Computed values

| Crystal | Symmetry | Case | Functional | Calculated energy gap [eV] | experimental value |
|---|---|---|---|---|---|
| CaMn₂Sb₂ | No. 164 | P = 6 GPa | r²SCAN | 0.19 | - |
| HgF₂ | No. 136 | - | GW (G₀W₀@PBE) | 3.31 | - |
| MgAl₇ | No. 166 | in the GaAl₇ lattice | r²SCAN | 0.00 | - |
| K2LiVS4 | Fddd | +2% biaxial strain in the (001) plane | HSE06 | 2.65 | - |
| AgTlSe₂ | No. 141 | - | vdW-DF-cx | 0.00 | AgTlSe2 (phase not stated): band gap = 0.7 eV |
| 2H-SiGe | - | - | r²SCAN | 0.66 | Si0.5Ge0.5 (alloy, amorphous): optical gap = 1.43 eV (film, hydrogenated a-Si,Ge:H, about 50 at.% Ge, magnetron sputtered, Tauc plot) |
| SiGe₅N₈ | No. 6 | - | HSE06 | 4.13 | - |
| MnCoPtNi | No. 47 | +3% (001) biaxial strain, out-of-plane dimension fixed | PBE | 0.00 | - |
| ZnCdIn4Se8 | C2 | -1% uniaxial strain along [001] | HSE06@PBE | 1.71 | - |
| InAs | No. 63 | - | LDA | 0.00 | InAs (F-43m): band gap = 0.35 eV (298 K) |
| ZrHfO₄ | No. 115 | (001)-plane biaxial strain: -1% | HSE06@PBE | 6.35 | - |
| Pb₂SnTiO₆ | No. 99 | initial space group Cm | GW (G₀W₀@PBE) | 3.68 | - |
| Na₂Li₂OSe | No. 160 | P = 12 GPa | PBE | 2.31 | - |
| In3GaTe4 | - | sheet | HSE06@PBE | 1.82 | - |
| ScHf2Nb | Pmm2 | -0.75% biaxial strain in the (001) plane | rSCAN | 0.00 | - |
| TaNbP₂ | No. 7 | - | RPBE | 0.00 | - |
| PAsO₄ | No. 62 | (001)-plane biaxial strain: -1.6% | HSE06@PBE | 6.35 | - |
| NbTi₃Ge₄ | No. 47 | sheared by +4.5% between the [100] and [001] axes | PBE | 0.00 | - |
| NaLiNb₂O₆ | No. 146 | P = 2 GPa | GLLB-SC | 5.58 | - |
| Ti₂Si₄C₅ | No. 166 | in the Zr₂Si₄C₅ lattice | rev-vdW-DF2 | 0.00 | - |
| TiSi2O6 | C2 | - | r²SCAN | 4.56 | - |
| Pb₄SSe₃ | No. 25 | - | PBEsol | 0.62 | - |
| AlBAs₂ | No. 12 | - | HSE06 | 0.00 | - |
| ZnCdGa₄O₈ | No. 216 | - | PBEsol | 2.01 | - |